Simulation summary

r²SCAN run on La2Cu2Zn15 (space group R-3m) finished: interband part of Im ε(ω) at a photon energy of 0.5 eV = 124, interband part of Im ε(ω) at a photon energy of 0.75 eV = 61, interband part of Im ε(ω) at a photon energy of 1 eV = 44, interband part of Im ε(ω) at a photon energy of 1.25 eV = 36, interband part of Im ε(ω) at a photon energy of 1.5 eV = 30, interband part of Im ε(ω) at a photon energy of 2 eV = 26
r²SCAN run on Zr₄InS₈ (space group F4̄3m, no. 216) finished: first-neighbor distance r(In–S) = 2.49 Å, first-neighbor distance r(Zr–S) = 2.54 Å